DFT (r2SCAN) gives MnCuGe (F-43m) an average volume per atom of 15.7 Å³/atom. r2SCAN+U predicts that TiTcO4 (P1) has a volumetric mass density of 5.90 g/cm^3 and an energy above the convex hull of competing phases of 145 meV per atom.